silicon-I, substitutional cadmium impurity (Cd_Si), charge -1, spin 1/2, about Cs symmetry, nucleus: Si with 4 Si at 2.34 to 2.36 Å, 6.12 Å from the atom with the most spin
functional: HSE06
remark: sensitive to the k-mesh; the isotropic part lacks core polarization
²⁹Si HFC A_xx (principal value of smallest magnitude): -5.36 MHz
middle principal silicon-29 HFC value by magnitude: -5.59 MHz
largest-magnitude principal value of the ²⁹Si hyperfine tensor: -14.0 MHz